First-principles data

monoclinic NbO2(OCN) (P21/m, No. 11) was studied in rev-vdW-DF2, where its net moment equals 0.00 μB/atom. triclinic KVW3O12 (P1, No. 1) was studied in DFT-r2SCAN, where its energy of formation equals -2.37 eV/atom. Within PBEsol, for the best-conducting or the mean polarisation, orthorhombic Ba2BiSb2 (Immm, No. 71) (wavelength: 1550, thickness: 10) (remark: above a zero of ε1 at 0.99 eV that is too damped to count) is found to have an energy of the lowest plasmon for the best-conducting or the mean polarisation of 10.11 eV. GeTe2 (I-42d) was studied in r2SCAN+rVV10 with independent particles and r2SCAN+rVV10's gap, where its electronic permittivity by independent particles equals 12.03 and its spread of the onset of absorption between polarisations equals 0.01 eV. Within PBEsol with the coupling to phonons, ThCo2B2C (I4/mmm) is found to have a Sommerfeld coefficient γ of 4.15 mJ/(mol K²). Mg3Ti5C2O4 (P3m1) was studied in DFT-r2SCAN, where its density equals 4.36 g/cm³, its cohesive energy equals 5.93 eV/atom and its states at Fermi level equals 0.18 per eV per atom. rhombohedral ErSI (R-3m, No. 166) was studied in r2SCAN+rVV10, where its density equals 5.96 g/cm³ and its energy above competing phases equals 28 meV/atom. Measurements on ErSI (hexagonal) find a density of 5.39 g/cm³ (X-ray density). Within PBEsol with the coupling to phonons, B2 ZrRu (Pm-3m, No. 221) is found to have a Sommerfeld coefficient γ of 1.50 mJ/(mol K²). Within r2SCAN+rVV10, monoclinic K3PdF5 (C2/m, No. 12) is found to have a calculated band gap of 1.86 eV. triclinic Rb2SiTe3 (P-1, No. 2) was studied in r2SCAN+rVV10, where its net moment equals 0.00 μB/atom. CaMgPb4H2 (P4mm) was studied in DFT-r2SCAN, where its net moment equals 0.00 μB/atom. Within DFT-r2SCAN, tetragonal SrMg5Sn3 (P4/mmm, No. 123) is found to have a volume of 25.8 Å³/atom.